GdC$_{2}$ (C2/c, #15) by HSE12s -> net spin moment 2.4 μ_B/atom
MgAg$_{2}$SiTe$_{4}$ (I$\bar{4}$2m, #121), uniaxial strain ∥ [110]: -1% by hybrid DFT (HSE06) -> unit-cell parameter a 6.255 angstrom, lattice constant c 12.78 angstrom, ρ$_{calc}$ 5.173 g/cm³, mean NN distance 2.629 angstrom, shortest bond length from Ag to its first coordination sphere 2.782 angstrom, distance from Ag to its farthest first-shell neighbor 2.786 angstrom
Ge3Sn2SeTe4 (Imm2) by DFT (LDA) -> atomic volume 27 Å³/atom
CrSiS$_{3}$ (R$\bar{3}$, #148) by DFT (LDA) (remark: not the ground state; doubtful: it includes the strain energy of another functional's geometry) -> formation energy -0.7 eV per atom
Hf$_{3}$PbC$_{2}$ (P6$_{3}$/mmc, #194) by BEEF-vdW -> density of electronic states g(E) within roughly 0.4 eV on either side of the Fermi level 0.272 states/eV per atom
Lu$_{3}$PbC (Pm$\bar{3}$m, #221) by OFR2 -> theoretical band-gap energy 0.0 eV
Hf$_{4}$NbN$_{4}$ (I4/m, #87), under 5 GPa pressure by DFT (LDA) -> theoretical band-gap energy 0.0 eV
KLiTeBr$_{4}$Cl$_{2}$ (C2, #5) by DFT (PBEsol) (remark: doubtful) -> hole effective mass m$_{h}$* harmonically averaged over directions 4.092 m_e
purple plague (AuAl$_{2}$) (Fm$\bar{3}$m, #225), biaxially strained by +2% in the (111) plane, cell otherwise fixed by HSEsol -> density of electronic states g(E) within roughly 0.2 eV on either side of the Fermi level 0.266 states/eV per atom, average v$_{F}$ 12.53 10⁵ m/s
L12 TiPd$_{3}$, biaxially strained by +2.4% in the (111) plane, cell otherwise fixed by MEAM (force field) (remark: without LO-TO splitting) -> maximum zone-center phonon frequency (no LO-TO splitting) 245 cm^-1
BaSrGeAs$_{2}$ (P2$_{1}$, #4), (001)-plane biaxial strain: +1.5% by DFT (r2SCAN) -> theoretical lowest direct bandgap 0.990 eV
Al$_{2}$PAs (P4/mmm, #123) by PET-MAD-S 1.6 (machine-learned potential) -> atomic volume 17 Å³/atom
Hf$_{6}$CN$_{2}$ (P$\bar{3}$1m, #162) by DFT (r2SCAN) -> unit-cell parameter a 5.610 angstrom, lattice constant c 5.211 angstrom, ρ$_{calc}$ 12.99 g/cm³, mean NN distance 2.261 angstrom, shortest bond length from C to its first coordination sphere 2.269 angstrom, distance from C to its farthest first-shell neighbor 2.269 angstrom
Fe3As2O8 (P-1), -2% biaxial strain in the (001) plane by hybrid DFT (HSE06) -> maximum atom-resolved spin moment 3.535 Bohr magnetons, energy relative to the unstrained structure 5.321 meV per atom, average in-plane normal stress (+ tensile, − compressive) -3.180 GPa
Nb4Cr (I4/m) by MS2 -> theoretical band-gap energy 0.0 eV
Y$_{3}$ScO$_{6}$ (R3, #146), uniaxial strain ∥ [0001]: +0.8% by r2SCAN+D3(BJ)-ATM (remark: doubtful) -> hole effective mass m$_{h}$* harmonically averaged over directions 2.503 m_e